Simulation summary

* TiSn3S6Se2 (space group C2): hybrid DFT (HSE06) computed smallest direct gap 0.821 eV
* NaGaBi (space group C2/m), +3.6% shear strain between [100] and [010]: DFT-PBEsol density of states N(E) averaged over approximately EF ± 0.2 eV 0.125 states/eV per atom, strain energy 0.827 meV/atom, shearing stress 0.269 GPa
* monoclinic HgZnAs2P2 (space group #5), ordered, space group C2, 50% unlike pairs: DFT-PBEsol atomic volume 21.3 Å³/atom
* trigonal Pt5SSe8Te (space group #156), -1% isotropic strain within the (0001) plane: rev-vdW-DF2 (remark: doubtful) density of states N(E) averaged over approximately EF ± 0.4 eV 0.324 states/eV per atom
* orthorhombic Cu8CoTi7 (space group #25): DFT-PBEsol atomic volume 13.4 Å³/atom
* tetragonal La2Ba2O5 (space group #123): DFT (r2SCAN) atomic volume 20.4 Å³/atom
* trigonal IrNa2F6 (space group #162), at a pressure of 10 GPa: DFT (LDA) (remark: doubtful: it relaxed to a cell whose proportions differ from the given one's by over 8%) total magnetic moment per atom 0.10 μB/atom
* tetragonal CuZn3Co4V4 (space group #107): SevenNet-0 (machine-learned potential) (remark: without LO-TO splitting) ω_max(Γ) 262 cm⁻¹
* SnHg2STe2 (space group C2/m): DFT-PBEsol atomic volume 26.3 Å³/atom
* tetragonal MgCaSrSi7 (space group #115): PET-OMat-S (machine-learned potential) (remark: without LO-TO splitting) ω_max(Γ) 350 cm⁻¹
* SrPdBr6 (space group R-3), +1% uniaxial strain along [1-100]: DFT (r2SCAN) atomic volume 30.8 Å³/atom
* Cs2Ba2PAs (space group P4mm): DFT-PBEsol elastic stiffness c13 11.86 GPa, elastic stiffness c33 30.48 GPa, elastic stiffness c44 1.97 GPa, νH 0.350
* monoclinic HgCdMg4S6 (space group #10): hybrid DFT (HSE06) computed band gap 1.59 eV
* Mg2NaAlTe4 (space group I-42m): DD-r2SCANH computed band gap 3.71 eV
* hexagonal Ni3Sb (space group #194), at a pressure of 15 GPa: DFT (r2SCAN) volume change -6.594 %
* L1₁-ordered CuPt, +1.6% isotropic strain within the (10-10) plane: BLYP atomic volume 15.1 Å³/atom